Relaxed structures from a DFT study of interstitial B at the (110) twin boundary in MnP-type NiSi

They can include metastable forms and reference structures, such as a clean host or a free molecule. Learned potentials proposed many of the starting structures, and made any amorphous part.

A periodic cell (1 B, 72 Ni and 72 Si atoms), relaxed in r2SCAN with the first 24 atoms held:
145
Lattice="5.5689 6.1081 0 -5.5689 6.1081 0 0 0 25.0817" pbc="T T T"
Ni -0.311 5.533 0.007
Ni -0.311 11.641 0.007
Si -0.963 3.313 0.412
Si -0.963 9.421 0.412
Si -1.763 7.01 0.972
Si 3.806 7.011 0.972
Ni 0.387 1.621 1.335
Ni -2.457 4.832 1.305
Ni 3.112 4.832 1.305
Ni 0.387 7.729 1.335
Si -4.619 5.471 1.932
Si 0.95 5.47 1.932
Si -1.834 2.417 23.15
Si -1.834 8.524 23.15
Ni -2.398 4.675 23.747
Ni 3.171 4.675 23.747
Ni 0.327 1.778 23.777
Ni 0.327 7.886 23.777
Si 1.022 3.957 24.109
Si 1.022 10.065 24.109
Si -3.747 6.367 24.67
Si 1.822 6.367 24.67
Ni -3.096 8.587 25.075
Ni 2.473 8.587 25.075
Si 1.884 3.091 2.23
Si 1.88 9.199 2.233
Ni -0.352 3.77 2.725
Ni -0.349 9.881 2.731
Ni -3.117 6.918 2.851
Ni 2.45 6.918 2.855
Si -0.912 1.552 3.265
Si -0.914 7.663 3.265
Si -1.848 5.192 3.619
Si 3.729 5.197 3.618
Ni 0.342 5.95 4.146
Ni -2.445 2.972 4.183
Ni -5.22 5.954 4.153
Ni -2.436 9.085 4.182
Si 0.952 3.699 4.629
Si 0.935 9.82 4.658
Si -3.707 7.38 5.07
Si 1.827 7.393 5.058
Ni -0.331 2.012 5.511
Ni 2.449 5.133 5.543
Ni -0.349 8.133 5.518
Ni -3.123 5.129 5.558
Si -0.928 5.859 6.049
Si 4.654 5.846 6.063
Si -1.849 3.424 6.429
Si -1.86 9.542 6.446
Ni 0.335 4.14 6.908
Ni 3.117 7.27 6.932
Ni -2.402 7.288 6.972
Ni 0.303 10.227 7.006
Si 0.978 1.918 7.414
Si 0.915 7.976 7.428
Si -3.679 5.572 7.828
Si 1.825 5.575 7.801
Ni 5.333 6.326 8.22
Ni -0.346 6.26 8.333
Ni 2.423 9.436 8.324
Ni 2.487 3.287 8.366
Si -0.89 4.019 8.887
Si -0.962 10.295 9.044
Si 3.674 7.762 9.098
Si -1.874 7.663 9.253
B 2.698 5.028 9.542
Ni 0.309 8.433 9.644
Ni 0.311 2.238 9.707
Ni -2.42 5.417 9.779
Si -4.59 6.025 10.271
Si 0.939 6.036 10.268
Ni 4.261 6.101 10.385
Si 1.926 9.755 10.604
Si 1.81 3.632 10.697
Ni -0.355 4.275 11.219
Ni -3.157 7.52 11.193
Ni 2.356 7.56 11.235
Ni -0.165 10.292 11.425
Si -1.05 2.073 11.595
Si -1.008 8.2 11.572
Si -1.84 5.795 12.132
Ni 0.317 0.484 12.524
Si 3.727 5.693 12.461
Ni 0.309 6.577 12.513
Ni 3.063 3.497 12.631
Ni -2.451 3.56 12.571
Si 0.912 2.66 13.034
Si 0.983 8.8 12.963
Si -3.819 5.113 13.508
Si 1.685 5.091 13.534
Ni -3.09 7.289 13.847
Ni -0.409 4.398 13.907
Ni 2.473 7.282 13.861
Ni -0.392 10.507 13.938
Si -0.921 6.662 14.467
Si 4.659 6.701 14.509
Si -1.905 2.952 14.814
Si -1.885 9.029 14.833
Ni 0.345 2.29 15.342
Ni 0.354 8.379 15.295
Ni 3.111 5.242 15.393
Ni -2.457 5.258 15.409
Si 0.9 4.516 15.848
Si 0.915 10.622 15.837
Si -3.701 6.991 16.197
Si 1.866 6.981 16.197
Ni -0.34 6.248 16.722
Ni 5.229 6.24 16.719
Ni 2.442 3.111 16.769
Ni 2.439 9.217 16.765
Si -0.947 2.399 17.239
Si -0.934 8.505 17.219
Si -1.865 4.836 17.64
Si 3.706 4.833 17.637
Ni 0.339 4.108 18.101
Ni -2.445 7.092 18.148
Ni 3.119 7.091 18.15
Ni 0.34 10.216 18.091
Si -4.649 6.385 18.629
Si 0.922 6.383 18.629
Si 1.862 2.711 19.026
Si 1.861 8.822 19.025
Ni -0.336 2.002 19.521
Ni -0.335 8.109 19.512
Ni -3.126 4.99 19.558
Ni 2.446 4.988 19.558
Si -0.929 4.265 20.003
Si -0.925 10.372 20
Si -1.846 6.695 20.441
Si 3.723 6.694 20.442
Ni -2.441 2.849 20.928
Ni -5.226 5.978 20.891
Ni 0.343 5.976 20.89
Ni -2.439 8.956 20.926
Si 0.933 2.099 21.458
Si 0.93 8.206 21.455
Si -3.687 4.577 21.813
Si 1.884 4.576 21.813
Ni -0.326 3.837 22.224
Ni -0.327 9.946 22.223
Ni -3.129 6.806 22.358
Ni 2.439 6.807 22.357
Si -0.891 6.132 22.848
Si 4.676 6.132 22.848

A periodic cell (72 Ni and 72 Si atoms), relaxed in r2SCAN with the first 24 atoms held:
144
Lattice="5.5689 6.1081 0 -5.5689 6.1081 0 0 0 25.0817" pbc="T T T"
Ni -0.311 5.533 0.007
Ni -0.311 11.641 0.007
Si -0.963 3.313 0.412
Si -0.963 9.421 0.412
Si -1.763 7.01 0.972
Si 3.806 7.011 0.972
Ni 0.387 1.621 1.335
Ni -2.457 4.832 1.305
Ni 3.112 4.832 1.305
Ni 0.387 7.729 1.335
Si -4.619 5.471 1.932
Si 0.95 5.47 1.932
Si -1.834 2.417 23.15
Si -1.834 8.524 23.15
Ni -2.398 4.675 23.747
Ni 3.171 4.675 23.747
Ni 0.327 1.778 23.777
Ni 0.327 7.886 23.777
Si 1.022 3.957 24.109
Si 1.022 10.065 24.109
Si -3.747 6.367 24.67
Si 1.822 6.367 24.67
Ni -3.096 8.587 25.075
Ni 2.473 8.587 25.075
Si 1.886 3.088 2.236
Si 1.885 9.196 2.238
Ni -0.35 3.765 2.729
Ni -0.345 9.874 2.742
Ni -3.115 6.908 2.857
Ni 2.453 6.911 2.863
Si -0.91 1.543 3.269
Si -0.915 7.653 3.266
Si -1.845 5.182 3.631
Si 3.719 5.181 3.623
Ni 0.342 5.939 4.149
Ni -2.441 2.959 4.19
Ni -5.22 5.938 4.156
Ni -2.445 9.071 4.191
Si 0.943 3.681 4.644
Si 0.945 9.809 4.672
Si -3.704 7.357 5.077
Si 1.835 7.369 5.078
Ni -0.338 1.978 5.519
Ni 2.441 5.113 5.548
Ni -0.355 8.119 5.508
Ni -3.1 5.106 5.579
Si -0.891 5.84 6.081
Si 4.649 5.807 6.063
Si -1.843 3.381 6.442
Si -1.86 9.522 6.464
Ni 0.351 4.111 6.941
Ni -2.414 7.247 6.981
Ni 3.089 7.189 6.977
Ni 0.309 10.194 7.011
Si 0.96 1.873 7.425
Si 0.897 7.947 7.423
Si -3.704 5.547 7.844
Si 1.873 5.486 7.94
Ni 5.286 6.287 8.23
Ni 2.413 9.417 8.315
Ni 2.465 3.273 8.367
Ni -0.329 6.237 8.361
Si -0.932 3.984 8.883
Si 3.586 7.697 9.121
Si -1.054 10.304 9.056
Si -1.862 7.671 9.252
Ni 0.311 8.459 9.617
Ni 0.336 2.269 9.691
Ni -2.403 5.43 9.783
Si -4.549 6.047 10.283
Si 0.997 6.074 10.288
Ni 4.412 6.23 10.458
Si 1.89 3.744 10.553
Si 1.908 9.774 10.589
Ni -0.331 4.317 11.2
Ni -3.15 7.544 11.211
Ni 2.384 7.575 11.234
Ni -0.205 10.311 11.38
Si -0.997 8.215 11.544
Si -1.012 2.14 11.586
Si -1.818 5.817 12.126
Si 3.714 5.745 12.436
Ni 3.071 3.558 12.547
Ni 0.313 6.63 12.536
Ni 0.338 0.534 12.565
Ni -2.459 3.588 12.553
Si 0.978 8.845 12.945
Si 0.95 2.721 12.961
Si 1.691 5.12 13.534
Si -3.806 5.151 13.506
Ni -0.407 4.43 13.878
Ni -3.094 7.333 13.851
Ni 2.461 7.311 13.863
Ni -0.391 10.55 13.916
Si -0.935 6.697 14.47
Si 4.641 6.726 14.509
Si -1.901 2.982 14.795
Si -1.888 9.078 14.798
Ni 0.348 2.316 15.307
Ni 0.352 8.411 15.275
Ni -2.454 5.283 15.409
Ni 3.106 5.27 15.402
Si 0.892 4.538 15.832
Si 0.913 10.648 15.827
Si -3.706 7.017 16.188
Si 1.856 7.009 16.192
Ni -0.344 6.27 16.716
Ni 5.228 6.264 16.716
Ni 2.442 3.135 16.752
Ni 2.441 9.242 16.752
Si -0.942 2.418 17.218
Si -0.935 8.527 17.202
Si -1.863 4.853 17.638
Si 3.707 4.85 17.635
Ni 0.339 4.123 18.088
Ni -2.445 7.112 18.136
Ni 3.12 7.11 18.14
Ni 0.341 10.233 18.083
Si -4.646 6.4 18.624
Si 0.923 6.397 18.623
Si 1.863 2.727 19.016
Si 1.862 8.837 19.016
Ni -0.336 2.015 19.511
Ni -0.336 8.122 19.503
Ni -3.125 5.003 19.554
Ni 2.445 5.001 19.552
Si -0.927 4.275 19.997
Si -0.924 10.382 19.995
Si -1.844 6.706 20.435
Si 3.724 6.705 20.436
Ni -2.44 2.858 20.923
Ni -5.226 5.987 20.888
Ni 0.344 5.986 20.887
Ni -2.438 8.965 20.921
Si 0.931 8.214 21.45
Si 0.934 2.106 21.453
Si -3.688 4.582 21.811
Si 1.883 4.582 21.81
Ni -0.327 3.842 22.22
Ni -0.328 9.95 22.221
Ni -3.13 6.81 22.352
Ni 2.438 6.811 22.353
Si -0.893 6.134 22.845
Si 4.675 6.134 22.846

A slab (1 B, 72 Ni and 72 Si atoms), relaxed in r2SCAN with the first 24 atoms held:
145
Lattice="5.5689 6.1081 0 -5.5689 6.1081 0 0 0 37.12" pbc="T T F"
Si -1.821 2.359 17.306
Si -1.821 8.467 17.306
Ni 0.339 1.717 17.931
Ni -2.386 4.613 17.909
Ni 3.183 4.613 17.909
Ni 0.339 7.825 17.931
Si 1.032 3.9 18.268
Si 1.032 10.008 18.268
Si -3.737 6.305 18.835
Si 1.832 6.305 18.835
Ni -0.304 5.476 19.248
Ni -3.089 8.527 19.225
Ni 2.48 8.527 19.225
Ni -0.304 11.584 19.248
Si -0.96 3.261 19.644
Si -0.96 9.369 19.644
Si -1.754 6.962 20.218
Si 3.815 6.962 20.218
Ni -2.452 4.786 20.535
Ni 3.117 4.786 20.535
Ni 0.395 1.574 20.56
Ni 0.395 7.682 20.56
Si -4.607 5.432 21.175
Si 0.962 5.431 21.175
Si -1.682 5.727 6.493
Si 3.887 5.727 6.493
Ni 0.263 0.678 6.89
Ni -2.47 3.639 6.945
Ni 3.099 3.639 6.945
Ni 0.263 6.786 6.89
Si 0.968 2.795 7.091
Si 0.969 8.903 7.091
Si -3.858 5.23 7.544
Si 1.71 5.23 7.544
Ni -3.101 7.367 8.022
Ni 2.468 7.367 8.023
Ni -0.351 4.46 8.073
Ni -0.351 10.568 8.073
Si -0.97 6.751 8.694
Si 4.599 6.751 8.694
Si -1.863 2.98 8.98
Si -1.863 9.088 8.98
Ni 0.358 2.311 9.466
Ni -2.455 5.254 9.478
Ni 3.114 5.254 9.477
Ni 0.357 8.419 9.466
Si 0.932 4.546 9.975
Si 0.932 10.654 9.975
Si -3.684 7.003 10.337
Si 1.885 7.003 10.338
Ni 2.447 3.139 10.92
Ni -0.335 6.251 10.874
Ni 5.234 6.251 10.874
Ni 2.446 9.247 10.92
Si -0.93 2.403 11.38
Si -0.93 8.511 11.38
Si -1.859 4.852 11.765
Si 3.709 4.853 11.764
Ni 0.345 4.112 12.252
Ni -2.44 7.103 12.318
Ni 3.129 7.103 12.318
Ni 0.345 10.22 12.252
Si -4.629 6.377 12.771
Si 0.94 6.377 12.771
Si 1.853 2.704 13.178
Si 1.853 8.812 13.178
Ni -0.331 1.98 13.666
Ni -3.118 4.964 13.699
Ni 2.451 4.964 13.699
Ni -0.331 8.088 13.665
Si -0.926 4.237 14.152
Si -0.926 10.345 14.152
Si -1.836 6.662 14.597
Si 3.733 6.662 14.598
Ni -5.217 5.94 15.038
Ni 0.352 5.94 15.037
Ni -2.432 2.815 15.075
Ni -2.432 8.923 15.075
Si 0.941 2.059 15.608
Si 0.941 8.167 15.608
Si -3.679 4.535 15.966
Si 1.89 4.535 15.966
Ni -0.32 3.793 16.38
Ni -0.32 9.901 16.381
Ni -3.123 6.761 16.514
Ni 2.446 6.761 16.514
Si -0.887 6.077 17
Si 4.681 6.078 17
Si 1.892 3.038 21.46
Si 1.901 9.141 21.473
Ni -0.348 3.727 21.956
Ni -0.333 9.827 21.962
Ni -3.105 6.86 22.108
Ni 2.464 6.856 22.12
Si -0.894 1.5 22.507
Si -0.89 7.594 22.502
Si -1.847 5.128 22.874
Si 3.742 5.128 22.855
Ni -2.438 2.904 23.443
Ni -5.213 5.886 23.403
Ni 0.347 5.875 23.418
Ni -2.43 9.013 23.412
Si 0.959 3.619 23.851
Si 0.953 9.749 23.889
Si -3.723 7.322 24.331
Si 1.851 7.314 24.338
Ni -0.33 8.044 24.743
Ni -0.335 1.93 24.758
Ni -3.117 5.067 24.817
Ni 2.466 5.061 24.775
Si -0.931 5.819 25.346
Si 4.672 5.78 25.332
Si -1.864 3.338 25.696
Si -1.85 9.448 25.657
Ni 0.346 4.09 26.087
Ni -2.459 7.204 26.217
Ni 3.149 7.179 26.224
Ni 0.355 10.17 26.185
Si 0.888 1.814 26.722
Si 0.934 7.879 26.689
Si -3.691 5.489 27.147
Si 1.821 5.497 27.063
Ni 2.401 3.258 27.532
Ni 5.271 6.194 27.647
Ni 2.445 9.345 27.625
Ni -0.313 6.185 27.658
Si -0.943 3.997 27.98
Si -1.044 10.117 28.007
Si -1.861 7.645 28.472
Si 3.778 7.646 28.468
Ni 0.275 8.5 28.755
Ni 3.132 5.513 28.89
Ni 0.3 2.367 28.952
Ni -2.401 5.403 29.042
Si -4.552 6.242 29.599
Si 1.93 3.785 29.824
Si 1.649 9.934 29.898
Ni -0.152 4.707 30.022
B 1.544 5.803 29.959
Ni 2.235 7.686 30.042
Ni -0.381 10.714 30.071
Ni -3.173 7.812 30.21
Si -1.654 3.105 30.414
Si -0.081 6.883 30.39
Si -1.298 8.846 30.816

A slab (1 B, 72 Ni and 72 Si atoms), relaxed in r2SCAN with the first 24 atoms held:
145
Lattice="5.5689 6.1081 0 -5.5689 6.1081 0 0 0 37.12" pbc="T T F"
Si -1.821 2.359 17.306
Si -1.821 8.467 17.306
Ni 0.339 1.717 17.931
Ni -2.386 4.613 17.909
Ni 3.183 4.613 17.909
Ni 0.339 7.825 17.931
Si 1.032 3.9 18.268
Si 1.032 10.008 18.268
Si -3.737 6.305 18.835
Si 1.832 6.305 18.835
Ni -0.304 5.476 19.248
Ni -3.089 8.527 19.225
Ni 2.48 8.527 19.225
Ni -0.304 11.584 19.248
Si -0.96 3.261 19.644
Si -0.96 9.369 19.644
Si -1.754 6.962 20.218
Si 3.815 6.962 20.218
Ni -2.452 4.786 20.535
Ni 3.117 4.786 20.535
Ni 0.395 1.574 20.56
Ni 0.395 7.682 20.56
Si -4.607 5.432 21.175
Si 0.962 5.431 21.175
Si -1.681 5.719 6.492
Si 3.888 5.719 6.492
Ni 0.265 0.67 6.889
Ni -2.469 3.632 6.944
Ni 3.1 3.632 6.944
Ni 0.265 6.778 6.889
Si 0.969 2.787 7.09
Si 0.97 8.896 7.09
Si -3.857 5.223 7.543
Si 1.712 5.223 7.543
Ni -3.1 7.36 8.021
Ni 2.469 7.36 8.021
Ni -0.349 4.452 8.072
Ni -0.349 10.56 8.072
Si -0.969 6.744 8.693
Si 4.6 6.744 8.693
Si -1.862 2.972 8.979
Si -1.862 9.081 8.979
Ni 0.359 2.304 9.464
Ni -2.454 5.247 9.477
Ni 3.115 5.247 9.477
Ni 0.359 8.412 9.464
Si 0.933 4.539 9.974
Si 0.933 10.647 9.974
Si -3.683 6.996 10.336
Si 1.886 6.996 10.337
Ni 2.448 3.133 10.919
Ni -0.334 6.244 10.873
Ni 5.235 6.244 10.873
Ni 2.448 9.241 10.919
Si -0.928 2.397 11.379
Si -0.928 8.505 11.38
Si -1.859 4.847 11.764
Si 3.71 4.847 11.764
Ni 0.346 4.107 12.251
Ni -2.439 7.097 12.317
Ni 3.13 7.097 12.317
Ni 0.346 10.215 12.251
Si -4.628 6.372 12.771
Si 0.941 6.372 12.77
Si 1.855 2.7 13.177
Si 1.855 8.808 13.177
Ni -0.33 1.976 13.665
Ni -3.117 4.961 13.699
Ni 2.452 4.96 13.699
Ni -0.33 8.085 13.665
Si -0.925 4.234 14.151
Si -0.925 10.342 14.151
Si -1.836 6.659 14.597
Si 3.733 6.659 14.597
Ni -5.216 5.938 15.037
Ni 0.353 5.938 15.037
Ni -2.431 2.812 15.075
Ni -2.431 8.921 15.076
Si 0.941 2.057 15.608
Si 0.941 8.165 15.608
Si -3.679 4.533 15.966
Si 1.89 4.534 15.966
Ni -0.32 3.792 16.379
Ni -0.32 9.9 16.38
Ni -3.122 6.76 16.513
Ni 2.446 6.76 16.514
Si -0.887 6.076 17
Si 4.682 6.077 17
Si 1.893 3.038 21.463
Si 1.898 9.143 21.471
Ni -0.345 3.725 21.956
Ni -0.338 9.83 21.956
Ni -3.105 6.861 22.105
Ni 2.463 6.861 22.115
Si -0.894 1.499 22.51
Si -0.889 7.598 22.506
Si -1.843 5.128 22.868
Si 3.73 5.127 22.861
Ni -2.435 2.902 23.442
Ni -5.217 5.883 23.403
Ni 0.357 5.88 23.414
Ni -2.433 9.012 23.417
Si 0.951 3.62 23.862
Si 0.956 9.738 23.869
Si -3.729 7.319 24.322
Si 1.862 7.308 24.351
Ni -0.341 1.932 24.772
Ni -3.113 5.055 24.806
Ni 2.46 5.053 24.795
Ni -0.321 8.04 24.755
Si -0.929 5.793 25.314
Si 4.651 5.789 25.317
Si -1.867 3.336 25.709
Si -1.832 9.455 25.661
Ni 0.341 4.083 26.119
Ni 0.361 10.184 26.14
Ni -2.444 7.19 26.187
Ni 3.148 7.186 26.252
Si 0.909 1.819 26.722
Si 0.928 7.924 26.723
Si -3.706 5.492 27.123
Si 1.835 5.498 27.083
Ni 2.422 3.279 27.536
Ni -0.318 6.179 27.62
Ni 5.273 6.188 27.606
Ni 2.45 9.348 27.653
Si -0.934 3.949 28.04
Si -0.95 10.068 28.049
Si -1.872 7.686 28.346
Si 3.839 7.637 28.51
Ni 3.164 5.457 28.909
Ni 0.292 8.339 28.943
Ni 0.387 2.345 28.996
Ni -2.412 5.429 29.012
Si -4.625 6.198 29.617
Si 1.12 6.232 29.57
Si 1.979 3.75 29.891
Si 1.74 9.934 29.901
Ni -0.288 4.689 30.079
B -1.025 6.627 30.055
Ni 2.437 7.863 30.142
Ni -3.063 7.652 30.189
Ni -0.348 10.572 30.152
Si -1.403 2.936 30.658
Si -1.177 8.614 30.856

A slab (1 B, 72 Ni and 72 Si atoms), relaxed in r2SCAN with the first 24 atoms held:
145
Lattice="5.5689 6.1081 0 -5.5689 6.1081 0 0 0 37.12" pbc="T T F"
Si -1.821 2.359 17.306
Si -1.821 8.467 17.306
Ni 0.339 1.717 17.931
Ni -2.386 4.613 17.909
Ni 3.183 4.613 17.909
Ni 0.339 7.825 17.931
Si 1.032 3.9 18.268
Si 1.032 10.008 18.268
Si -3.737 6.305 18.835
Si 1.832 6.305 18.835
Ni -0.304 5.476 19.248
Ni -3.089 8.527 19.225
Ni 2.48 8.527 19.225
Ni -0.304 11.584 19.248
Si -0.96 3.261 19.644
Si -0.96 9.369 19.644
Si -1.754 6.962 20.218
Si 3.815 6.962 20.218
Ni -2.452 4.786 20.535
Ni 3.117 4.786 20.535
Ni 0.395 1.574 20.56
Ni 0.395 7.682 20.56
Si -4.607 5.432 21.175
Si 0.962 5.431 21.175
Si -1.677 5.713 6.49
Si 3.892 5.713 6.49
Ni 0.269 0.664 6.887
Ni -2.465 3.625 6.941
Ni 3.104 3.626 6.941
Ni 0.268 6.772 6.887
Si 0.973 2.781 7.088
Si 0.973 8.889 7.088
Si -3.853 5.217 7.542
Si 1.716 5.217 7.542
Ni -3.096 7.354 8.019
Ni 2.473 7.354 8.019
Ni -0.346 4.447 8.07
Ni -0.346 10.555 8.07
Si -0.965 6.738 8.691
Si 4.604 6.738 8.69
Si -1.859 2.967 8.977
Si -1.859 9.075 8.977
Ni 0.362 2.299 9.463
Ni -2.451 5.243 9.475
Ni 3.118 5.243 9.475
Ni 0.362 8.407 9.463
Si 0.936 4.534 9.973
Si 0.936 10.643 9.972
Si -3.68 6.992 10.335
Si 1.889 6.992 10.335
Ni 2.451 3.128 10.918
Ni -0.331 6.24 10.872
Ni 5.238 6.24 10.871
Ni 2.451 9.237 10.917
Si -0.925 2.393 11.378
Si -0.925 8.501 11.378
Si -1.856 4.843 11.763
Si 3.713 4.843 11.762
Ni 0.349 10.211 12.249
Ni 0.349 4.103 12.25
Ni -2.437 7.093 12.315
Ni 3.132 7.093 12.315
Si -4.627 6.369 12.77
Si 0.943 6.369 12.77
Si 1.857 2.696 13.176
Si 1.857 8.804 13.176
Ni -0.328 1.973 13.664
Ni -3.115 4.957 13.698
Ni 2.454 4.957 13.698
Ni -0.328 8.082 13.664
Si -0.923 4.231 14.151
Si -0.922 10.34 14.15
Si -1.835 6.657 14.596
Si 3.734 6.657 14.596
Ni -5.215 5.936 15.037
Ni 0.354 5.936 15.036
Ni -2.43 2.81 15.075
Ni -2.43 8.919 15.074
Si 0.942 2.056 15.607
Si 0.942 8.164 15.607
Si -3.677 4.532 15.966
Si 1.892 4.532 15.966
Ni -0.319 3.791 16.38
Ni -0.319 9.899 16.379
Ni -3.121 6.759 16.513
Ni 2.447 6.759 16.513
Si -0.886 6.076 16.999
Si 4.682 6.076 17
Si 1.895 3.037 21.468
Si 1.897 9.144 21.467
Ni -0.341 3.724 21.961
Ni -0.342 9.832 21.954
Ni -3.105 6.861 22.115
Ni 2.465 6.859 22.107
Si -0.889 1.495 22.508
Si -0.894 7.602 22.505
Si -1.843 5.127 22.866
Si 3.733 5.13 22.869
Ni -2.433 2.901 23.431
Ni -5.213 5.887 23.411
Ni 0.352 5.88 23.407
Ni -2.434 9.013 23.428
Si 0.959 3.626 23.868
Si 0.951 9.74 23.866
Si 1.855 7.312 24.321
Si -3.712 7.317 24.352
Ni -0.339 8.046 24.75
Ni -0.326 1.934 24.766
Ni -3.117 5.06 24.798
Ni 2.462 5.06 24.803
Si -0.93 5.801 25.319
Si 4.646 5.79 25.32
Si -1.837 3.354 25.677
Si -1.875 9.435 25.697
Ni 0.364 4.087 26.125
Ni 0.34 10.182 26.137
Ni 3.145 7.202 26.214
Ni -2.444 7.188 26.25
Si 0.951 7.898 26.649
Si 0.902 1.837 26.742
Si -3.76 5.502 27.087
Si 1.886 5.48 27.12
Ni 2.43 3.254 27.632
Ni -0.301 6.191 27.586
Ni 5.231 6.215 27.624
Ni 2.454 9.348 27.565
Si -0.973 3.978 28.007
Si -0.965 10.117 28.02
Si 3.733 7.61 28.528
Si -1.733 7.686 28.474
Ni 0.403 8.473 28.789
Ni -2.453 5.515 28.876
Ni 0.292 2.306 28.968
Ni 3.13 5.394 29.067
Si 1.028 6.297 29.492
Si -4.529 6.272 29.595
Si 1.816 10.022 29.827
Si 1.544 3.901 29.982
Ni -0.434 4.771 30.029
Ni -0.317 10.598 30.126
Ni 2.348 7.885 30.196
Ni -3.056 7.968 30.171
B -2.109 9.87 30.384
Si -1.478 2.991 30.64
Si -0.827 8.352 30.84

A slab (1 B, 72 Ni and 72 Si atoms), relaxed in r2SCAN with the first 24 atoms held:
145
Lattice="5.5689 6.1081 0 -5.5689 6.1081 0 0 0 37.12" pbc="T T F"
Si -1.821 2.359 17.306
Si -1.821 8.467 17.306
Ni 0.339 1.717 17.931
Ni -2.386 4.613 17.909
Ni 3.183 4.613 17.909
Ni 0.339 7.825 17.931
Si 1.032 3.9 18.268
Si 1.032 10.008 18.268
Si -3.737 6.305 18.835
Si 1.832 6.305 18.835
Ni -0.304 5.476 19.248
Ni -3.089 8.527 19.225
Ni 2.48 8.527 19.225
Ni -0.304 11.584 19.248
Si -0.96 3.261 19.644
Si -0.96 9.369 19.644
Si -1.754 6.962 20.218
Si 3.815 6.962 20.218
Ni -2.452 4.786 20.535
Ni 3.117 4.786 20.535
Ni 0.395 1.574 20.56
Ni 0.395 7.682 20.56
Si -4.607 5.432 21.175
Si 0.962 5.431 21.175
Si -1.678 5.715 6.491
Si 3.891 5.715 6.491
Ni 0.268 0.666 6.888
Ni -2.466 3.627 6.942
Ni 3.104 3.627 6.942
Ni 0.268 6.774 6.888
Si 0.973 2.783 7.088
Si 0.972 8.891 7.089
Si -3.854 5.218 7.542
Si 1.715 5.218 7.542
Ni -3.096 7.356 8.02
Ni 2.472 7.355 8.02
Ni -0.346 4.448 8.071
Ni -0.346 10.556 8.071
Si -0.966 6.74 8.691
Si 4.603 6.74 8.692
Si -1.859 2.968 8.978
Si -1.859 9.077 8.978
Ni 0.362 2.3 9.463
Ni -2.451 5.244 9.475
Ni 3.118 5.244 9.476
Ni 0.361 8.408 9.464
Si 0.935 4.535 9.973
Si 0.936 10.644 9.973
Si -3.68 6.993 10.336
Si 1.889 6.993 10.336
Ni 2.45 3.13 10.918
Ni -0.331 6.241 10.872
Ni 5.238 6.241 10.872
Ni 2.451 9.238 10.918
Si -0.925 2.394 11.378
Si -0.925 8.502 11.379
Si -1.857 4.844 11.763
Si 3.712 4.844 11.763
Ni 0.348 4.104 12.251
Ni -2.437 7.095 12.316
Ni 3.132 7.095 12.316
Ni 0.348 10.212 12.251
Si -4.626 6.37 12.77
Si 0.942 6.37 12.77
Si 1.857 2.697 13.176
Si 1.857 8.806 13.176
Ni -0.328 1.974 13.664
Ni -3.115 4.958 13.698
Ni 2.454 4.959 13.697
Ni -0.328 8.083 13.665
Si -0.923 4.232 14.151
Si -0.923 10.341 14.151
Si -1.835 6.658 14.597
Si 3.735 6.658 14.596
Ni -5.215 5.937 15.036
Ni 0.354 5.937 15.037
Ni -2.43 2.811 15.074
Ni -2.43 8.92 15.074
Si 0.942 2.057 15.608
Si 0.943 8.165 15.608
Si -3.677 4.533 15.966
Si 1.892 4.533 15.966
Ni -0.319 3.791 16.381
Ni -0.319 9.899 16.38
Ni -3.122 6.759 16.513
Ni 2.447 6.759 16.513
Si -0.886 6.076 17
Si 4.683 6.076 16.999
Si 1.895 3.039 21.478
Si 1.897 9.145 21.471
Ni -0.335 3.72 21.971
Ni -0.341 9.83 21.97
Ni -3.107 6.863 22.097
Ni 2.465 6.864 22.108
Si -0.895 1.496 22.509
Si -0.899 7.599 22.501
Si -1.835 5.135 22.869
Si 3.722 5.13 22.874
Ni -2.428 2.912 23.433
Ni -5.214 5.882 23.398
Ni 0.362 5.882 23.397
Ni -2.437 9.014 23.438
Si 0.954 3.647 23.908
Si 0.978 9.744 23.864
Si -3.731 7.316 24.311
Si 1.856 7.309 24.333
Ni -0.328 8.06 24.728
Ni -0.338 1.95 24.759
Ni -3.093 5.061 24.815
Ni 2.471 5.059 24.823
Si -0.899 5.783 25.308
Si 4.668 5.803 25.319
Si -1.87 3.32 25.719
Si -1.813 9.473 25.681
Ni 0.378 10.186 26.123
Ni 0.354 4.075 26.215
Ni 3.103 7.136 26.224
Ni -2.411 7.228 26.161
Si 0.952 1.832 26.702
Si 0.883 7.905 26.69
Si -3.653 5.492 27.125
Si 1.882 5.466 27.303
Ni 5.364 6.206 27.529
Ni 2.52 3.243 27.566
Ni -0.322 6.158 27.552
Ni 2.384 9.334 27.602
Si -1.028 3.953 28.07
Si -0.879 10.092 28.071
Si 3.617 7.401 28.41
Si -1.852 7.58 28.416
Ni 0.19 2.275 28.936
Ni -2.439 5.455 29.063
Ni 0.29 8.094 29.058
B 2.851 4.376 29.282
Ni 1.911 6.141 29.584
Ni 0.862 10.425 29.552
Si -4.423 6.501 29.681
Ni 4.408 5.674 29.816
Si 2.321 8.821 29.947
Si -0.361 5.995 29.978
Ni -3.12 8.456 30.012
Ni -1.148 3.799 30.405
Si 1.065 4.011 30.366
Si -1.102 9.484 30.509
Si -1.288 1.558 30.863
